Calculated properties

## TS3 for Si–Ge bond cleavage in Si(GeH<sub>3</sub>)<sub>2</sub>F-GeH<sub>3</sub> (SiGe cluster model) by aqueous OH⁻, 3 further explicit waters, etchant at 1 mol/L, associative path; at this point: H transfer
ωB97M-V/SMD//B3LYP-D4 results
IAO net charge q(Si) of the central atom: 1.17 e
q<sub>IAO</sub>(leaving Ge): -0.14 e